Computed values

When an orthorhombic intermetallic TiAl₂(010) slab (Cmmm) (18.2 Å slab) is calculated with PBEsol (remark: doubtful: it includes the strain energy of another functional's geometry), the surface energy is 1.74 J/m2.
We ran PBE on an orthorhombic GeSiW(010) slab (Cmmm) (4.0 Å slab) and found that its surface energy is 1.79 J/m2.
When the (001) surface of KNaTe (Pnma) (14.1 Å film) is calculated with PET-OMat-S (machine-learned potential), the surface energy is 0.26 J/m2.
We ran LDA on an orthorhombic intermetallic CoFe(001) slab (Imma) (11.9 Å slab) (remark: doubtful: it includes the strain energy of another functional's geometry) and found that its surface energy is 3.09 J/m2.
As measured, SiO2 (phase not stated) has a mean surface energy of 0.2577 J/m² (powder, filler surface in air, sum of dispersion and polar components, gravimetric wetting measurement). We ran Vashishta (force field) on the (100) surface of α-cristobalite SiO2 (P41212) (10.1 Å film) and found that its surface energy is 0.30 J/m2.
When a monoclinic Al₂AsGa₂P₃(010) slab (Cm) (3.9 Å slab) is calculated with WC (remark: doubtful: it includes the strain energy of another functional's geometry), the surface energy is 0.71 J/m2.
When the (110) surface of thortveitite (Sc2Si2O7) (C2/m) (10.2 Å film) is calculated with PBE (remark: doubtful: it includes the strain energy of another functional's geometry), the surface energy is 0.77 J/m2.
We ran SevenNet-0 (machine-learned potential) on an orthorhombic GeO₄Si(100) slab (Cmmm) (6.1 Å slab) and found that its surface energy is 0.79 J/m2.